| Formula | Space group | Case | Method | Remark | Result |
|---|---|---|---|---|---|
| yttrium cyanamide | #12 | La_{Y}, Δμ from equilibrium with the host's decomposition products | r2SCAN with HSE06 band edges | - | formation energy at the VBM for charge state 0 0.19 eV |
| barium triselenide | #113 | O_{Se}, lattice site 4e (0.19, 0.69, 0.48), growth environment where the defect forms most readily | r2SCAN+rVV10 with HSE06 band edges | - | formation energy at the VBM for charge state +2 1.05 eV; formation energy at the VBM for charge state +1 0.84 eV; formation energy at the VBM for charge state 0 1.18 eV; formation energy at the VBM for charge state -1 3.10 eV; formation energy at the VBM for charge state -2 4.53 eV |
| β-hafnium molybdate | #15 | Pm_{Hf}, at the chemical potential limit most favorable to the defect | r2SCAN with HSE06 band edges | - | formation energy at the VBM for charge state +1 2.52 eV; formation energy at the VBM for charge state 0 2.86 eV; formation energy at the VBM for charge state -1 3.87 eV |
| rocksalt lead(II) selenide | - | Er-on-Pb substitution, in the growth that favours it most | r2SCAN+rVV10 with HSE06 band edges | further charges may be stable | formation energy at the VBM for charge state +1 -0.53 eV; formation energy at the VBM for charge state 0 0.19 eV |
| half-Heusler ScPdSb | - | V_{Sc}, at the chemical potential limit most favorable to the defect | r2SCAN with HSE06 band edges | further charges may be stable | formation energy at the VBM for charge state -2 1.18 eV; formation energy at the VBM for charge state -3 1.19 eV |
| cadmium zinc oxide (CdZn4O5) | #119 | Li_{Cd}, at the chemical potential limit most favorable to the defect | r2SCAN with HSE06 band edges | further charges may be stable | formation energy at the VBM for charge state +1 1.61 eV; formation energy at the VBM for charge state 0 1.43 eV; formation energy at the VBM for charge state -1 1.71 eV |
| MgPSeS2 | #12 | V_{Se}, at the chemical potential limit most favorable to the defect | r2SCAN+rVV10 with HSE06 band edges | further charges may be stable | formation energy at the VBM for charge state +2 0.68 eV; formation energy at the VBM for charge state +1 0.64 eV; formation energy at the VBM for charge state 0 1.02 eV |
| SnB2O3F2 | #157 | In_{Sn}, at the chemical potential limit most favorable to the defect | r2SCAN+rVV10 with HSE06 band edges | - | formation energy at the VBM for charge state +1 -0.55 eV; formation energy at the VBM for charge state 0 0.68 eV; formation energy at the VBM for charge state -1 3.28 eV |